First-principles data

- Si$_{2}$H$_{6}$* → 2 SiH$_{3}$* reaction on silicon-terminated tetragonal WSi$_{2}$(112) precovered with 18.5 tungsten atoms per nm², 1.24 nm² surface supercell: RPBE//rev-vdW-DF2 (remark: the layer is metastable; only an estimate, as no saddle converged; a reactant or product has no intact minimum) E$_{TS}$ − E(gas-phase reactant) -3.18 eV, change in apparent activation energy relative to the clean surface, both measured from the gas phase -4.12 eV
- InSb (space group F-43m) doped with 9.0×10²⁰ cm⁻³ Mg occupying 6.25% of the In sublattice, neutral dopants in a periodic supercell, lattice constants fixed at the undoped r2SCAN+rVV10 values, without SOC: HSE06 on r2SCAN geometries (remark: this method missed its lab check) absorption-edge blueshift of the pristine host in the rigid-band approximation (RBA) at equivalent hole doping 0.608 eV, m$_{opt}$ (pristine host, rigid-band model, equal hole density) 0.393 m_e, unscreened intraband plasma energy ħω_p of the dopant-free host with the Fermi level rigidly shifted to the same hole density 1.78 eV
- hydroxylated anatase TiO2(001), with 4.7 terminal OH per nm², surface Ti atom (bonded to 5 O, and to Cl of the adsorbate; 1.6 Å below the adsorbate-free surface's top heavy atom; one of 2 alike) beside intact adsorbed SiCl4, coverage 0.78 per nm²: HSE06 ΔSCF on r2SCAN+rVV10 geometries (remark: its lab check passed, but had no case like this; the real surface's full reconstruction is left out; less sure for a transition metal in a compound) Ti 2p3/2 CLS relative to the substrate component -0.10 eV
- out-diffusion of boron at the Al-terminated (001) surface of θ-CuAl$_{2}$, B areal density 1.4 nm⁻², from the energetically preferred site 2.15–5 Å below the surface to that in the top 2.15 Å: rev-vdW-DF2 + harmonic transition-state theory (remark: not checked against measurements) decimal logarithm of the rate constant k in reciprocal seconds at 200 °C 7.2, decimal logarithm of the rate constant k in reciprocal seconds at 300 °C 8.2, decimal logarithm of the rate constant k in reciprocal seconds at 400 °C 8.9
- polar o-Hf$_{0.5}$Zr$_{0.5}$O$_{2}$ with 6.25% of the cations replaced by Sn, film orientation (111), 0% biaxial strain, single quasi-random Hf$_{15}$Zr$_{15}$Sn$_{2}$O$_{64}$ supercell, lowest unconstrained path located for switching 32 formula units: HSE06 on r2SCAN+rVV10 geometries (remark: not checked against measurements) ferroelectric switching barrier 51.5 meV per formula unit
- reaction SiCl$_{3}$OC(CH$_{3}$)(CHC(CH$_{3}$)(O))* → SiCl$_{2}$OC(CH$_{3}$)(CHC(CH$_{3}$)(O))* + Cl* on Ni/Si-terminated NiSi(010) (axes b < a < c): harmonic transition-state theory on r2SCAN+rVV10//rev-vdW-DF2 (remark: the same calculation in rev-vdW-DF2 missed its lab check on barriers; a lower, chelated state may have been missed) log10 of the forward rate coefficient in s⁻¹ at 200 °C 4.6, log10 of the forward rate coefficient in s⁻¹ at 300 °C 6.0, log10 of the forward rate coefficient in s⁻¹ at 400 °C 7.1
- barium tin oxide (BaSnO$_{3}$) (Pm-3m, No. 221), cubic perovskite, uniaxial tensile stress along [111], all other stress components zero: r2SCAN (remark: past the first instability in r2SCAN) transverse strain along [1-10] at 27.5% tensile strain -3.8 %, transverse strain along [1-10] at 30% tensile strain -3.9 %, transverse strain along [1-10] at 32.5% tensile strain -4.1 %, transverse strain along [1-10] at 35% tensile strain -4.2 %, transverse strain along [1-10] at 37.5% tensile strain -4.3 %, transverse strain along [1-10] at 40% tensile strain -4.5 %
- gas-phase dissociative ionization e⁻ + Ir(iPr-amd)(C2H4) → Ir(iPr-amd) + C2H4⁺ + 2 e⁻, iPr-amd: N,N'-diisopropylacetamidinato: B2GP-PLYP-D3(BJ)//ωB97X-D3(BJ) (remark: not checked against measurements) thermodynamic threshold energy at 0 K 12.92 eV
- clean wurtzite ZnO(10-10), surface Zn atom (bonded to 3 O, and to F of the adsorbate; 0.1 Å above the adsorbate-free surface's top heavy atom; Zn-O 1.93 to 2.06 Å, Zn-adsorbate F 1.86 Å; one of 2 alike) beside reacted NF3 (split into FN (on O) and 2 × F (on Zn)), θ = 0.75 nm⁻²: HSE06 ΔSCF on r2SCAN+rVV10 geometries (remark: its lab check passed, but had no case like this; its calibration, in a metal, may not carry over; other products may be lower) Zn 2p3/2 core-level binding energy (CLBE, from the surface's pre-adsorption vacuum level, aligned to one measured peak) 1026.39 eV
- tungstenite (WS$_{2}$) (P6$_{3}$/mmc, No. 194), H at an interstitial site adjacent to substitutional Ta on the W site, 2H polytype, at the measured lattice, charge 0, atom: W with 1 H at 1.83 Å and 6 S at 2.39 to 2.44 Å, 1.8 Å from the defect: PBEsol ΔSCF on r2SCAN geometries (remark: such values missed their lab check, which had only other elements) E$_{B}$(W 4f) − E$_{B}$(W 4f, perfect crystal) 0.32 eV
- reaction Al(CH3)3* → Al(CH3)2* + CH3* on Al-terminated γ-TiAl(110) precovered with 17.5 F per nm², 1.37 nm² surface supercell: rev-vdW-DF2 (remark: this method missed its lab check on clean surfaces' barriers; the surface itself rearranges; an adsorbed state may be short-lived; the layer has a lower arrangement that the search missed; the barrier may be too high, as the path starts above the reactants' lowest state; the search may have missed a lower arrangement of the layer; may include a further rebuilding of the surface) energy barrier for the surface reaction from the adsorbed initial state 0.60 eV
- the gas-phase abstraction Cu(hfac)(vtms) + H → Cu(Si(CH2)(CH3)2(CHCH2))(hfac) + H2, hfac: hexafluoroacetylacetonate, vtms: vinyltrimethylsilane, SiC5H12: transition-state theory with Eckart tunneling on PBE0-D3(BJ)//ωB97X-D3(BJ) (remark: not checked against measurements) common logarithm of the high-pressure limiting rate coefficient in cm³ molecule⁻¹ s⁻¹ at 100 °C -14.0, common logarithm of the high-pressure limiting rate coefficient in cm³ molecule⁻¹ s⁻¹ at 200 °C -13.3, common logarithm of the high-pressure limiting rate coefficient in cm³ molecule⁻¹ s⁻¹ at 300 °C -12.8, common logarithm of the high-pressure limiting rate coefficient in cm³ molecule⁻¹ s⁻¹ at 400 °C -12.5
- LaF$_{3}$(0001) facet, reaction La* + 3 F* + PEt3(g) → La vacancy + LaF3(PEt3)(g) at a top La atom (originally bonded to 9 F), surface unit cell of 1.33 nm²: ωB97M-V//r2SCAN+rVV10 (remark: not checked against measurements) overall reaction energy, normalized per atom removed 5.53 eV
- monoclinic HfO$_{2}$, substitutional S on the O site adjacent to substitutional C on the O site, charge -1, spin 1/2, on the O site with 4 Hf at a mean 2.20 Å and the O site with 3 Hf at a mean 2.08 Å, about C1 symmetry, nucleus: O with 3 Hf at 2.02 to 2.18 Å, 4.25 Å from the atom with the most spin: HSE06 (remark: this charge is never the stable one) p-projected spin magnetization within the atom's PAW sphere 0.009 electrons
- entrance-channel complex of the gas-phase RuCl2(CO)3 + N2H4 → Ru(NH2NH)Cl(CO)3 + HCl protolysis, singlet state: ωB97M-V//ωB97X-D3(BJ) (remark: not checked against measurements) H$_{rel}$ (298 K, separated reactants as zero) -181.5 kJ mol⁻¹
- ZnO (P63mc) with Ti on 6.25% of the Zn sites (2.6×10²¹ cm⁻³), periodic array of neutral dopants, at the undoped r2SCAN lattice, site symmetry m, no spin-orbit coupling: LAK on r2SCAN geometries (remark: not checked against measurements; another form is close in energy, and other methods may prefer it) E$_{F}$ − E$_{C}$ 1.648 eV